Simulation summary

r2SCAN meta-GGA run on SiPF7(210) slab (space group No. 198) finished: valence band maximum below the vacuum level = 8.1 eV
r2SCAN meta-GGA run on BiLiO2(010) slab (space group No. 31) finished: valence band maximum below the vacuum level = 4.6 eV